{"compound": "rhombohedral SrHf₄(AsO₄)₆(0001) surface", "space_group": "R3̄", "system": "Hf-terminated, with 3 O beneath", "method": "r²SCAN", "change in distance of the outermost Hf atoms from the slab midplane on relaxation [Å]": -0.61}
{"compound": "orthorhombic lutetium aluminum oxide (LuAlO₃)", "space_group": "Imma", "system": "(121) surface, terminated by 2 O, with O beneath", "method": "r²SCAN", "change in distance of the outermost O atoms from the slab midplane on relaxation [Å]": -0.11}
{"compound": "mullite-type Bi₂Ga₄O₉(010) surface", "system": "terminated by Bi (out of BiGa), with 2 O, Ga (out of BiGa), O, O, Ga₂O, O, O, BiGa, 2 O, 2 O, BiGa and O beneath", "method": "r²SCAN", "change in distance of the outermost Bi atoms from the slab midplane on relaxation [Å]": -0.09}
{"compound": "AlPO4·2H2O", "space_group": "P21/c", "system": "(010) surface, ending in H over O and OH", "method": "r²SCAN", "change in distance of the outermost H atoms from the slab midplane on relaxation [Å]": 0.15}
{"compound": "tetragonal RhIn₂ intermetallic", "space_group": "P4/mmm", "system": "(110) surface, terminated by a half layer of In, with Rh beneath", "method": "r²SCAN", "change in distance of the outermost In atoms from the slab midplane on relaxation [Å]": 0.36}
{"compound": "Sc2CoIn", "space_group": "P4/mmm", "system": "(102) surface, ending in Sc over CoIn", "method": "r²SCAN", "change in distance of the outermost Sc atoms from the slab midplane on relaxation [Å]": 0.15}
{"compound": "rhombohedral GeAs₂Te₄(0001) surface", "space_group": "R3̄m", "system": "Te-terminated, with As beneath", "method": "r²SCAN+rVV10", "change in distance of the outermost Te atoms from the slab midplane on relaxation [Å]": -0.02}
{"compound": "tetragonal Y₃ZnAl₂ intermetallic", "space_group": "P4/mmm", "system": "(100) surface, terminated by a half layer of ZnAl₂, with 3 Y beneath", "method": "r²SCAN", "change in distance of the outermost Zn atoms from the slab midplane on relaxation [Å]": -0.12}
{"compound": "tetragonal Mg₂NF(101) surface", "space_group": "I4₁/amd", "system": "F-terminated, with Mg beneath", "method": "r²SCAN", "change in distance of the outermost F atoms from the slab midplane on relaxation [Å]": 0.06}
{"compound": "monoclinic Y₂PdGa intermetallic", "space_group": "P2₁/m", "system": "(100) surface, Ga-terminated, with Y beneath", "method": "r²SCAN", "change in distance of the outermost Ga atoms from the slab midplane on relaxation [Å]": -0.19}
{"compound": "CrGeWO6", "space_group": "P42nm", "system": "(110) surface, ending in 3 O over Cr2Ge2W2O6", "method": "r²SCAN+U", "change in distance of the outermost O atoms from the slab midplane on relaxation [Å]": 0.04}
{"compound": "SrGe2B2O8", "space_group": "Pnma", "system": "(101) surface, ending in 2 O over Sr", "method": "r²SCAN", "change in distance of the outermost O atoms from the slab midplane on relaxation [Å]": 0.01}